Simulation summary

At the ωB97X-D3(BJ) level, the transition state of the gas-phase reaction WF6 + SiF(OH)(OSiH3)2 → W(OSiF(OSiH3)2)F5 + HF (singlet path; second reactant: a molecular model of a silanol beside a fluoride; surface modeled: silica) shows a magnitude of the imaginary vibrational frequency of 387 cm-1 and a Hirshfeld charge of the first reactant fragment of 0.02 e.
At the HSE06 hybrid DFT level, migration of the chlorine interstitial in diamond (C) (path: the lowest for long-range travel, charge -1) (remark: a change of spin could lower the barrier; the same calculation in r2SCAN missed its lab check) shows a ΔV_m (> 0 if the migration barrier rises under compression) of 1.3 Å^3, a rate of change of the diffusion barrier with equibiaxial tensile strain in the (001) plane, lowest value over orientations of -245 meV/%, a strain derivative of the migration barrier for biaxial strain in the (001) plane (tensile positive), maximum over orientations of 19 meV/%, a lowest (signed) strain coefficient of the migration energy among orientations, under uniaxial tension along [110] of -154 meV/% and a largest (most positive) strain coefficient of the migration energy among orientations, under uniaxial tension along [110] of 121 meV/%.
At the transition-state theory on r²SCAN+rVV10 level, the reaction [CHO2]* + MoO2Cl2 → Cl* + [CHO2]MoO2Cl* at a full inhibitor layer of HCOOH (bound by HCOOH + OH* → CHO2* + H2O; 4.5 per nm²), less one molecule per cell, on amorphous Al2O3 with 7.2 OH per nm² (1.11 nm² cell, gas at 10 Pa) (remark: not checked against measurements; one patch of a glass that a learned potential made; other bonds change too; the product can fall back, so it assumes a further step that takes 1 s; the slab has a lower form; with estimated vibrations) shows a log10 of the net turnover frequency in s⁻¹ at 250 °C, neglecting competing reactions of -9.5, a log10 of the net turnover frequency in s⁻¹ at 400 °C, neglecting competing reactions of -10.4 and a log10 of the net turnover frequency in s⁻¹ at 550 °C, neglecting competing reactions of -10.9.
At the r²SCAN+rVV10 on rescaled rev-vdW-DF2 geometries level, substitutional Al at a site 4.4 Å below the Mo(110) surface (remark: the same calculation in rev-vdW-DF2 missed its lab check on pure metals) shows an Al_Mo defect formation energy with chemical potentials from solid Al and solid Mo of -0.63 eV.
According to r²SCAN+rVV10 with HSE06 band edges, iodine substituting for sulfur (IS) in tungstenite (WS2) (P63/mmc) (remark: this method missed its lab check on levels) has a zero-phonon line for hole capture in charge state 0 of 1.17 eV, a relaxation energy for hole capture in charge state 0 of 0.07 eV and a 300 K emission peak width (FWHM) for capture of a VBM hole by the 0 charge state of 0.14 eV.
At the transition-state theory on ωB97M-V level, the gas-phase reaction InBr3 + HF → InFBr2 + HBr (remark: not checked against measurements; the saddle lies below the separated products; a lower saddle may have been missed; the barrier from the reactants' complex may be much higher) shows a log10 of the reaction frequency per molecule (s⁻¹) in 100 Pa of co-reactant at 200 °C of -0.2, a log10 of the reaction frequency per molecule (s⁻¹) in 100 Pa of co-reactant at 300 °C of 0.7 and a log10 of the reaction frequency per molecule (s⁻¹) in 100 Pa of co-reactant at 400 °C of 1.1.
At the r2SCAN meta-GGA level, Cu-for-Sc substitution at the coincidence-site-lattice interface of Al3Sc(111) with O-terminated α-quartz SiO2(0001) (one solute per 0.87 nm² of interface, lattice-matched at 3:4 surface cells with a 30° twist, mismatch strain of 1.7% and 1.7% taken up by SiO2) (remark: not checked against measurements; an idealized interface, with no sites tried inside the SiO2; the partner has distorted; a lower structure may exist; the conductor would break within itself first; the fracture surfaces are metastable; the bare oxygen-rich face may have a lower form) shows an E_seg^FS, substitutional solute from bulk Al3Sc to the Al3Sc fracture surface (negative = bound) of -1.81 eV.
At the B3LYP-D4/C-PCM with no outer waters level, the monoanion [Ag(C2O4)(H2O)2]⁻ in water solution (roughly tetrahedral, singlet, ligand bound by 2 carboxyl O; ligand, in any protonation state: oxalate) shows an O–H bond length for the most positively charged H of 0.971 Å, a zero point energy E_ZP of 186.4 kJ/mol and a CN(Ag) of 4.
According to GGA-PBEsol, a superlattice built from repeated rutile TiO2/GeO2 (101) bilayers (2 cation layers alternating with 1, unstressed P21/c phase, parent rutile axes, single-domain state at 0 K, strain held fixed) (remark: the same calculation in r2SCAN+rVV10 missed its lab check; undoped rutile TiO2 comes out much too soft) has a smallest principal value of the zero-frequency dielectric tensor of 34.6, an intermediate principal static dielectric constant of 37.8 and a maximum static dielectric eigenvalue ε_max of 47.3.
At the RPBE + transition-state theory with r²SCAN vibrations level, Al_Hf–V_Hf defect complex in Al3Hf (I4/mmm) (D0_22 structure) (remark: the same calculation in r2SCAN missed its lab check on diffusion in compounds; its lowest form is 2 × Hf vacancy plus Al interstitial) shows a log10 D_defect (cm²/s) at 300 °C, in-plane (⊥ c) of -25.9.
At the transition-state theory on HSE06-D3(BJ)//r²SCAN+rVV10 level, the reaction BCl3(g) + H* → BCl2* + HCl(g) (exchange with a surface group; the two bonds swap partners) at a surface Si atom on hydrogen-covered (111) surface of silicon (computational cell spanning 1.15 nm^2) (remark: not checked against measurements) shows a log10 of the pseudo-first-order rate constant (s⁻¹) for reaction of a free site with the gas at 1 Torr and 400 °C of -7.3, a log10 of the pseudo-first-order rate constant (s⁻¹) for reaction of a free site with the gas at 1 Torr and 600 °C of -5.0, a log10 of the pseudo-first-order rate constant (s⁻¹) for reaction of a free site with the gas at 1 Torr and 800 °C of -3.6, a log10 of the pseudo-first-order rate constant (s⁻¹) for reaction of a free site with the gas at 1 Torr and 1000 °C of -2.6, a log10 of the rate constant (s⁻¹) for reaction from the adsorbed state at 400 °C of 0.9 and a log10 of the rate constant (s⁻¹) for reaction from the adsorbed state at 600 °C of 3.5.
At the B2GP-PLYP-D3(BJ)//ωB97X-D3(BJ) level, gas-phase negative ion formation via e⁻ + CH2SH → H2CS + H⁻ (parent molecule: sulfanylmethyl radical) (remark: not checked against measurements) shows a thermodynamic threshold (T = 0 K) of 1.31 eV.